First-principles data

| Crystal | Symmetry | System | Method | Remark | Result |
|---|---|---|---|---|---|
| boron monoarsenide (BAs) | F-43m, no. 216 | compressed along the [110] axis, cell otherwise free to relax | r²SCAN | not checked against measurements | ideal compressive strength (first peak of the true stress) 81.0 GPa; engineering compressive strain at the peak stress 18 %; ratio of the ideal strength to the Young's modulus 0.255 |
| zinc monoxide (ZnO) | P63mc, no. 186 | B4 structure, compression ∥ [10-10], uniaxial stress state | HSE06 on r2SCAN geometries | not checked against measurements | ideal compressive strength (estimated at r2SCAN's peak strain) 12.7 GPa |